Simulation summary

We ran PBE0-D3(BJ) on gaseous Cu(nacnac)(CNMe) (CNMe: methyl isocyanide, nacnac: N,N'-dimethyl-2,4-pentanediiminato) and found that its Cu-N bond length (central atom to ligand) is 1.932 Å, its Cu-C bond length (central atom to ligand) is 1.796 Å, its q_IAO of the central Cu is 0.78 e and its QTAIM charge on the central Cu is 0.66 e. When the reactant complex of the gas-phase protolysis Cu(iPr-amd) + HCl → CuCl + HiPr-amd (singlet; HiPr-amd: N,N'-diisopropylacetamidine, iPr-amd: N,N'-diisopropylacetamidinate) is calculated with ωB97X-D3(BJ), the interatomic distance R(Cu-N) for the bond cleaved during the reaction is 2.00 Å, the Mayer bond order of the reaction's scissile Cu–N bond is 0.90, the interatomic distance R(H-Cl) for the bond cleaved during the reaction is 1.29 Å, the Mayer bond order of the reaction's scissile H–Cl bond is 0.94, the Cu–Cl distance (bond formed in the reaction) is 2.24 Å and the Mayer bond order of the new Cu–Cl bond made by the reaction is 0.46. When gaseous Cu(NMe2) is calculated with PBE0-D3(BJ), the Cu-N bond length (central atom to ligand) is 1.811 Å, the q_IAO of the central Cu is 0.46 e and the QTAIM charge on the central Cu is 0.41 e. When the reactant complex of the gas-phase ligand exchange Cu(Me-amd) + BH3 → CuH + BH2N(C(CH3)(NCH3))(CH3) (singlet; Me-amd: N,N'-dimethylacetamidinate) is calculated with ωB97X-D3(BJ), the interatomic distance R(Cu-N) for the bond cleaved during the reaction is 1.94 Å, the Mayer bond order of the reaction's scissile Cu–N bond is 1.05, the interatomic distance R(B-H) for the bond cleaved during the reaction is 1.31 Å, the Mayer bond order of the reaction's scissile B–H bond is 0.55, the Cu–H distance (bond formed in the reaction) is 1.62 Å and the Mayer bond order of the new Cu–H bond made by the reaction is 0.40. We ran PBE0-D3(BJ) on gaseous [Cu(iPr-fmd)]2 (iPr-fmd: N,N'-diisopropylformamidinato) and found that its Cu-N bond length (central atom to ligand) is 1.870 Å, its q_IAO of the central Cu is 0.53 e, its QTAIM charge on the central Cu is 0.53 e and its distance between the two central atoms is 2.529 Å. When the protolytic elimination of HCl from CuCl + N2H4 to form Cu(NH2NH) in the gas phase is calculated with ωB97X-D3(BJ), the distance between the newly bonded Cu and N atoms in the first product is 1.84 Å, the Mayer bond order of the new Cu-N bond in the first product is 1.08, the first product's Hirshfeld charge on copper is 0.32 e, the length of the new hydrogen–chlorine bond in the second reaction product is 1.28 Å and the Mayer bond order (MBO) of the newly formed H–Cl bond in the second product is 0.99. When the product complex of the gas-phase protolysis Cu(dmap)2 + HCl → Cu(dmap)Cl + Hdmap (doublet; Hdmap: 1-dimethylamino-2-propanol, dmap: 1-dimethylamino-2-propoxide) is calculated with ωB97X-D3(BJ), the interatomic distance R(Cu-N) for the bond cleaved during the reaction is 2.14 Å, the Mayer bond order of the reaction's scissile Cu–N bond is 0.48, the interatomic distance R(H-Cl) for the bond cleaved during the reaction is 2.39 Å, the Mayer bond order of the reaction's scissile H–Cl bond is 0.09, the Cu–Cl distance (bond formed in the reaction) is 2.27 Å and the Mayer bond order of the new Cu–Cl bond made by the reaction is 0.78. When the transition state of the gas-phase ligand exchange Cu(iPr-amd) + AlCl3 → CuCl + Al(iPr-amd)Cl2 (singlet path, step 2 of 2; iPr-amd: N,N'-diisopropylacetamidinate) is calculated with ωB97X-D3(BJ), the interatomic distance R(Cu-N) for the bond cleaved during the reaction is 2.64 Å, the Mayer bond order of the reaction's scissile Cu–N bond is 0.04, the interatomic distance R(Al-Cl) for the bond cleaved during the reaction is 2.28 Å, the Mayer bond order of the reaction's scissile Al–Cl bond is 0.69, the Cu–Cl distance (bond formed in the reaction) is 2.29 Å and the Mayer bond order of the new Cu–Cl bond made by the reaction is 0.53. We ran ωB97X-D3(BJ) on the transition state of the gas-phase ligand exchange Cu(dmap)2 + AlH3 → CuH(dmap) + AlH2(dmap) (doublet path; dmap: 1-dimethylamino-2-propoxide) and found that its breaking copper–nitrogen bond distance is 2.10 Å, its Mayer bond order for the Cu-N bond being cleaved is 0.57, its breaking aluminum–hydrogen bond distance is 1.71 Å, its Mayer bond order for the Al-H bond being cleaved is 0.57, its Cu···H separation in the nascent bond is 1.75 Å and its MBO of the forming Cu–H bond is 0.44. We ran ωB97X-D3(BJ) on the product complex of the gas-phase protolysis Cu(Me-amd) + HI → CuI + HMe-amd (singlet; HMe-amd: N,N'-dimethylacetamidine, Me-amd: N,N'-dimethylacetamidinate) and found that its interatomic distance R(Cu-N) for the bond cleaved during the reaction is 1.93 Å, its Mayer bond order of the reaction's scissile Cu–N bond is 0.58, its interatomic distance R(H-I) for the bond cleaved during the reaction is 6.21 Å, its Mayer bond order of the reaction's scissile H–I bond is 0.00, its Cu–I distance (bond formed in the reaction) is 2.39 Å and its Mayer bond order of the new Cu–I bond made by the reaction is 0.99. We ran ωB97X-D3(BJ) on an intermediate of the gas-phase ligand exchange Cu(Me-amd) + SiH3N(CH3)2 → Cu(N(CH3)2) + SiH3N(C(CH3)(NCH3))(CH3) (singlet, with both the old and the new bonds; Me-amd: N,N'-dimethylacetamidinate) and found that its interatomic distance R(Cu-N) for the bond cleaved during the reaction is 1.91 Å, its Mayer bond order of the reaction's scissile Cu–N bond is 0.67, its interatomic distance R(Si-N) for the bond cleaved during the reaction is 1.94 Å, its Mayer bond order of the reaction's scissile Si–N bond is 0.67, its Cu–N distance (bond formed in the reaction) is 1.98 Å and its Mayer bond order of the new Cu–N bond made by the reaction is 0.57. We ran PBE0-D3(BJ) on gaseous Cu(acnac) (acnac: 4-methylamino-3-penten-2-onato) and found that its Cu-N bond length (central atom to ligand) is 1.849 Å, its Cu-O bond length (central atom to ligand) is 1.866 Å, its q_IAO of the central Cu is 0.67 e and its QTAIM charge on the central Cu is 0.63 e. We ran ωB97X-D3(BJ) on the product complex of the gas-phase ligand exchange Cu(Me-amd) + SiH2Cl2 → CuCl + SiH2ClN(C(CH3)(NCH3))(CH3) (singlet; Me-amd: N,N'-dimethylacetamidinate) and found that its interatomic distance R(Cu-N) for the bond cleaved during the reaction is 1.91 Å, its Mayer bond order of the reaction's scissile Cu–N bond is 0.59, its interatomic distance R(Si-Cl) for the bond cleaved during the reaction is 3.82 Å, its Mayer bond order of the reaction's scissile Si–Cl bond is 0.03, its Cu–Cl distance (bond formed in the reaction) is 2.10 Å and its Mayer bond order of the new Cu–Cl bond made by the reaction is 0.94. We ran ωB97X-D3(BJ) on an intermediate of the gas-phase ligand exchange Cu(iPr-amd) + SiH3N(CH3)2 → Cu(N(CH3)2) + SiH3N(C(CH3)(NCH(CH3)2))(CH(CH3)2) (singlet, with both the old and the new bonds; iPr-amd: N,N'-diisopropylacetamidinate) and found that its interatomic distance R(Cu-N) for the bond cleaved during the reaction is 1.91 Å, its Mayer bond order of the reaction's scissile Cu–N bond is 0.63, its interatomic distance R(Si-N) for the bond cleaved during the reaction is 1.94 Å, its Mayer bond order of the reaction's scissile Si–N bond is 0.63, its Cu–N distance (bond formed in the reaction) is 1.97 Å and its Mayer bond order of the new Cu–N bond made by the reaction is 0.59. We ran ωB97X-D3(BJ) on an intermediate of the gas-phase ligand exchange Cu(iPr-amd) + BH3 → CuH + BH2N(C(CH3)(NCH(CH3)2))(CH(CH3)2) (singlet, with both the old and the new bonds; iPr-amd: N,N'-diisopropylacetamidinate) and found that its interatomic distance R(Cu-N) for the bond cleaved during the reaction is 1.94 Å, its Mayer bond order of the reaction's scissile Cu–N bond is 0.53, its interatomic distance R(B-H) for the bond cleaved during the reaction is 1.28 Å, its Mayer bond order of the reaction's scissile B–H bond is 0.71, its Cu–H distance (bond formed in the reaction) is 1.80 Å and its Mayer bond order of the new Cu–H bond made by the reaction is 0.28.